DFT results

amorphous SiO2 with 4.1 OH per nm², reaction [C2H3O2]* + WCl5 → Cl* + [C2H3O2]WCl4 at a full inhibitor layer of acetic acid (bound by AcOH + OH* → C2H3O2* + H2O; 3.4 per nm²), less one molecule per cell,, 1.45 nm² cell, gas at 10 Pa by transition-state theory on rev-vdW-DF2//r²SCAN+rVV10 (remark: not checked against measurements; an unconfirmed saddle; one patch of a glass that a learned potential made; the slab has a lower form; with estimated vibrations) → log10(r_net / s⁻¹) per site at 250 °C, competing reactions neglected -7.0, log10(r_net / s⁻¹) per site at 400 °C, competing reactions neglected -5.7, log10(r_net / s⁻¹) per site at 550 °C, competing reactions neglected -4.8
W(110) (clean surface), reaction HfCp(NMe2)3 → Hf(C5H5)(NMe2)2* + NMe2* (HfCp(NMe2)3 = (cyclopentadienyl)tris(dimethylamido)hafnium) at a full inhibitor layer of octylphosphonic acid (bound by OctPO3H2 → PC8H18O3* + ½ H2; 5.4 per nm²), less one molecule per cell,, 1.48 nm² cell, gas at 10 Pa by transition-state theory on r²SCAN+rVV10 (remark: not checked against measurements; a surface atom is drawn up, over an unknown barrier; from a constrained structure, not a true saddle; the final products' energy is unknown; the inhibitors move aside, over an unknown barrier; the reference layer relaxed to a lower form; with estimated vibrations) → log10(r_net / s⁻¹) per site at 150 °C, competing reactions neglected -110.6, log10(r_net / s⁻¹) per site at 250 °C, competing reactions neglected -90.8, log10(r_net / s⁻¹) per site at 350 °C, competing reactions neglected -77.4
Mo(110) (clean surface), reaction MoCl5 → MoCl4* + Cl* at a full inhibitor layer of bis(dimethylamino)dimethylsilane (bound by SiMe2(NMe2)2 → SiC6H17N2* + ½ H2; 2.0 per nm²), less one molecule per cell,, 1.54 nm² cell, gas at 10 Pa by transition-state theory on r²SCAN+rVV10 (remark: not checked against measurements; an upper limit; other bonds change too; with estimated vibrations) → log10(r_net / s⁻¹) per site at 250 °C, competing reactions neglected 4.1, log10(r_net / s⁻¹) per site at 400 °C, competing reactions neglected 4.1, log10(r_net / s⁻¹) per site at 550 °C, competing reactions neglected 4.0
dimerized Si(100)-(2×1) surface saturated with one H atom per dimer atom, reaction [C4H9O3P]H* + Hf(NMe2)4 → [C4H9O3P]Hf(NMe2)3* + HNMe2 (Hf(NMe2)4 = tetrakis(dimethylamido)hafnium) at a full inhibitor layer of butylphosphonic acid (bound by BuPO3H2 + H* → PC4H10O3* + H2; 5.1 per nm²), 1.18 nm² cell, gas at 10 Pa by transition-state theory on r²SCAN+rVV10 (remark: not checked against measurements; from a constrained structure, not a true saddle; the final products' energy is unknown; with estimated vibrations) → log10(r_net / s⁻¹) per site at 150 °C, competing reactions neglected -47.1, log10(r_net / s⁻¹) per site at 250 °C, competing reactions neglected -39.1, log10(r_net / s⁻¹) per site at 350 °C, competing reactions neglected -33.7
bare Ru(0001), reaction [C2H3O2]* + Ru(chd)(CO)3 → [C2H3O2]Ru(chd)(CO)2* + CO (Ru(chd)(CO)3 = tricarbonyl(1,3-cyclohexadiene)ruthenium) at a full inhibitor layer of acetic acid (bound by AcOH → C2H3O2* + ½ H2; 7.6 per nm²), less one molecule per cell,, 1.57 nm² cell, gas at 10 Pa by transition-state theory on r²SCAN+rVV10 (remark: not checked against measurements; from a constrained structure, not a true saddle; with estimated vibrations) → log10(r_net / s⁻¹) per site at 150 °C, competing reactions neglected -25.6, log10(r_net / s⁻¹) per site at 250 °C, competing reactions neglected -21.5, log10(r_net / s⁻¹) per site at 350 °C, competing reactions neglected -18.6
bare noncrystalline Al2O3, reaction Hf(MeCp)2Me(OMe) → Hf(MeCp)2(OMe)* + Me* (Hf(MeCp)2Me(OMe) = methoxo(methyl)bis(methylcyclopentadienyl)hafnium), 1.11 nm² cell, gas at 10 Pa by transition-state theory on optB88-vdW//r²SCAN+rVV10 (remark: r2SCAN+rVV10 missed its lab check on sticking probabilities; no saddle was found; one patch of a glass that a learned potential made; the adsorbed molecule has a nearly broken bond; the product can fall back, so it assumes a further step that takes 1 s) → log10(r_net / s⁻¹) per site at 150 °C, competing reactions neglected 4.1, log10(r_net / s⁻¹) per site at 250 °C, competing reactions neglected 4.1, log10(r_net / s⁻¹) per site at 350 °C, competing reactions neglected 4.0, log10(r_net / s⁻¹) per site at 450 °C, competing reactions neglected 2.8
amorphous TiO2 with 4.1 OH per nm², reaction [C5H6N]* + Ru(tmm)(CO)3 → [C5H6N]Ru(tmm)(CO)2* + CO (Ru(tmm)(CO)3 = tricarbonyl(trimethylenemethane)ruthenium) at a full inhibitor layer of pyridine (bound by pyridine + H* → C5H6N*; 1.4 per nm²), 1.46 nm² cell, gas at 10 Pa by transition-state theory on r²SCAN+rVV10 (remark: not checked against measurements; a product has no bond to the surface, and might desorb; from a constrained structure, not a true saddle; one patch of a glass that a learned potential made; other bonds change too; the reference layer relaxed to a lower form; with estimated vibrations) → log10(r_net / s⁻¹) per site at 150 °C, competing reactions neglected -21.1, log10(r_net / s⁻¹) per site at 250 °C, competing reactions neglected -17.1, log10(r_net / s⁻¹) per site at 350 °C, competing reactions neglected -14.4
pristine C54-TiSi2(001), reaction Mo(NtBu)2(NMe2)2 → Mo(NtBu)2(NMe2)* + NMe2* (Mo(NtBu)2(NMe2)2 = bis(tert-butylimido)bis(dimethylamido)molybdenum), 1.57 nm² cell, gas at 10 Pa by transition-state theory on optB88-vdW//r²SCAN+rVV10 (remark: r2SCAN+rVV10 missed its lab check on sticking probabilities; an upper limit; includes a rearrangement of the surface; no saddle was found; other bonds change too; the adsorbed molecule has a nearly broken bond; the slab has a lower form) → log10(r_net / s⁻¹) per site at 150 °C, competing reactions neglected 4.2, log10(r_net / s⁻¹) per site at 250 °C, competing reactions neglected 4.1, log10(r_net / s⁻¹) per site at 350 °C, competing reactions neglected 4.1, log10(r_net / s⁻¹) per site at 450 °C, competing reactions neglected 4.0
Cu(111) (clean surface), reaction RuO4 → RuO3* + O* at a full inhibitor layer of trichloro(propyl)silane (bound by Si(nPr)Cl3 → SiC3H7Cl2* + Cl*; 2.0 per nm²), less one molecule per cell,, 1.48 nm² cell, gas at 10 Pa by transition-state theory on optB88-vdW//r²SCAN+rVV10 (remark: not checked against measurements; its electronic state is in doubt; the inhibitors move aside, over an unknown barrier; the product can fall back, so it assumes a further step that takes 1 s; with estimated vibrations) → log10(r_net / s⁻¹) per site at 150 °C, competing reactions neglected -6.0, log10(r_net / s⁻¹) per site at 250 °C, competing reactions neglected -4.7, log10(r_net / s⁻¹) per site at 350 °C, competing reactions neglected -3.8
Si0.5Ge0.5(100)-2×1 surface with one chlorine atom bonded to each end of every dimer, reaction Cl* + B2H6 → H* + B2H5Cl, 1.22 nm² cell, gas at 10 Pa by transition-state theory on ωB97M-V//r²SCAN+rVV10 (remark: r2SCAN+rVV10 missed its lab check on sticking probabilities; a lower path may exist; one random arrangement of the alloy) → log10(r_net / s⁻¹) per site at 150 °C, competing reactions neglected -19.0, log10(r_net / s⁻¹) per site at 250 °C, competing reactions neglected -15.1, log10(r_net / s⁻¹) per site at 350 °C, competing reactions neglected -12.4, log10(r_net / s⁻¹) per site at 450 °C, competing reactions neglected -10.5
a-Si3N4 with an areal density of 4.3 per nm² for NH2 and 4.3 per nm² for NH, reaction Si(OH)(OtBu)3 → C12H27O4Si* + H* (by O-H scission, opening one of the surface's Si-N bonds; Si(OH)(OtBu)3 = tris(tert-butoxy)(hydroxy)silane), 1.16 nm² cell, gas at 10 Pa by transition-state theory on ωB97M-V//r²SCAN+rVV10 (remark: r2SCAN+rVV10 missed its lab check on sticking probabilities; a lower path may exist; crowded by its periodic images; its edge-sharing tetrahedra may be unusually reactive; one patch of a glass that a learned potential made; the product can fall back, so it assumes a further step that takes 1 s; the slab has a lower form) → log10(r_net / s⁻¹) per site at 150 °C, competing reactions neglected 1.9, log10(r_net / s⁻¹) per site at 250 °C, competing reactions neglected 1.6, log10(r_net / s⁻¹) per site at 350 °C, competing reactions neglected -1.2, log10(r_net / s⁻¹) per site at 450 °C, competing reactions neglected -3.2
amorphous HfO2 surface with an OH density of 6.7 nm⁻², reaction O-H* + HfCp2Cl2 → O-Hf(C5H5)2Cl* + HCl (HfCp2Cl2 = dichlorobis(cyclopentadienyl)hafnium) at a full inhibitor layer of butanethiol (bound by BuSH + OH* → C4H9S* + H2O; 3.3 per nm²), 1.19 nm² cell, gas at 10 Pa by transition-state theory on HSE06-D3(BJ)//r²SCAN+rVV10 (remark: not checked against measurements; a surface atom is drawn up, over an unknown barrier; from a constrained structure, not a true saddle; one patch of a glass that a learned potential made; the products lie above the transition state; the top may be a constrained point on the way into the layer; with estimated vibrations) → log10(r_net / s⁻¹) per site at 150 °C, competing reactions neglected -11.8, log10(r_net / s⁻¹) per site at 250 °C, competing reactions neglected -9.5, log10(r_net / s⁻¹) per site at 350 °C, competing reactions neglected -8.2
amorphous MoO3 slab with a surface OH density of 4.1 per nm², modeling the native oxide on molybdenum, reaction O-H* + Ru(EtCp)2 → O-Ru(EtCp)* + EtCpH (Ru(EtCp)2 = bis(ethylcyclopentadienyl)ruthenium), 1.46 nm² cell, gas at 10 Pa by transition-state theory on r²SCAN+rVV10 (remark: this method missed its lab check on sticking probabilities; an electron probably moves on adsorption; its electronic state is in doubt; one patch of a glass that a learned potential made; the adsorbed molecule is an ion) → log10(r_net / s⁻¹) per site at 150 °C, competing reactions neglected -4.8, log10(r_net / s⁻¹) per site at 250 °C, competing reactions neglected -1.5, log10(r_net / s⁻¹) per site at 350 °C, competing reactions neglected -0.9, log10(r_net / s⁻¹) per site at 450 °C, competing reactions neglected -0.9
AlN(0001), with NH2 on three in four of the top Al atoms and NH3 on the rest, reaction N-H* + Ru(EtCp)(NC4H4) → N-Ru(NC4H4)* + EtCpH (Ru(EtCp)(NC4H4) = (ethylcyclopentadienyl)(pyrrolyl)ruthenium), 1.00 nm² cell, gas at 10 Pa by transition-state theory on r²SCAN+rVV10 (remark: this method missed its lab check on sticking probabilities; a higher saddle may lie on the way; a lower path may exist; a structure isn't fully relaxed; crowded by its periodic images; the polar slab has an unscreened field; with estimated vibrations) → log10(r_net / s⁻¹) per site at 150 °C, competing reactions neglected -21.7, log10(r_net / s⁻¹) per site at 250 °C, competing reactions neglected -17.6, log10(r_net / s⁻¹) per site at 350 °C, competing reactions neglected -14.8, log10(r_net / s⁻¹) per site at 450 °C, competing reactions neglected -12.8
TiN (100), bare, reaction Ru(chd)(CO)3 → Ru(chd)(CO)2* + CO* (Ru(chd)(CO)3 = tricarbonyl(1,3-cyclohexadiene)ruthenium) at a full inhibitor layer of butylphosphonic acid (bound by BuPO3H2 → PC4H10O3* + ½ H2; 5.6 per nm²), 1.78 nm² cell, gas at 10 Pa by transition-state theory on r²SCAN+rVV10 (remark: not checked against measurements; a surface atom is drawn up, over an unknown barrier; from a constrained structure, not a true saddle; its electronic state is in doubt; the final products' energy is unknown; with estimated vibrations) → log10(r_net / s⁻¹) per site at 150 °C, competing reactions neglected -102.7, log10(r_net / s⁻¹) per site at 250 °C, competing reactions neglected -83.6, log10(r_net / s⁻¹) per site at 350 °C, competing reactions neglected -70.6
hydroxylated m-ZrO2(-111), bridging OH coverage 4.5 nm⁻², reaction O-H* + Ru(tmm)(CO)3 → O-Ru(CO)3(tmm·H)* (Ru(tmm)(CO)3 = tricarbonyl(trimethylenemethane)ruthenium) at a full inhibitor layer of bis(dimethylamino)dimethylsilane (bound by SiMe2(NMe2)2 + H* → SiC4H12N* + C2H7N; 2.3 per nm²), 1.33 nm² cell, gas at 10 Pa by transition-state theory on ωB97M-V//r²SCAN+rVV10 (remark: not checked against measurements; from a constrained structure, not a true saddle; other bonds change too; the final products' energy is unknown; the reference layer relaxed to a lower form; with estimated vibrations) → log10(r_net / s⁻¹) per site at 150 °C, competing reactions neglected -51.0, log10(r_net / s⁻¹) per site at 250 °C, competing reactions neglected -41.3, log10(r_net / s⁻¹) per site at 350 °C, competing reactions neglected -34.7
amorphous WO3, OH coverage 4.1 nm⁻² (native WOx model), reaction HfI4 → HfI3* + I*, 1.46 nm² cell, gas at 10 Pa by transition-state theory on r²SCAN+rVV10 (remark: this method missed its lab check on sticking probabilities; from a constrained structure, not a true saddle; one patch of a glass that a learned potential made; the product can fall back, so it assumes a further step that takes 1 s; with estimated vibrations) → log10(r_net / s⁻¹) per site at 150 °C, competing reactions neglected 0.1, log10(r_net / s⁻¹) per site at 250 °C, competing reactions neglected -2.5, log10(r_net / s⁻¹) per site at 350 °C, competing reactions neglected -4.5, log10(r_net / s⁻¹) per site at 450 °C, competing reactions neglected -5.9
amorphous Ta2O5 surface with an OH density of 4.7 nm⁻², reaction O-H* + HfCl4 → O-HfCl3* + HCl at a full inhibitor layer of butanethiol (bound by BuSH + OH* → C4H9S* + H2O; 3.1 per nm²), less one molecule per cell,, 1.27 nm² cell, gas at 10 Pa by transition-state theory on ωB97M-V//r²SCAN+rVV10 (remark: not checked against measurements; an unconfirmed saddle; one patch of a glass that a learned potential made; the separated products may be too high; the slab has a lower form; with estimated vibrations) → log10(r_net / s⁻¹) per site at 150 °C, competing reactions neglected 2.6, log10(r_net / s⁻¹) per site at 250 °C, competing reactions neglected 4.0, log10(r_net / s⁻¹) per site at 350 °C, competing reactions neglected 4.1